Computed values

Formula  Symmetry  Functional  ΔHf [eV/atom]
InB4N2As3  R3m  DFT (PBEsol)  0.09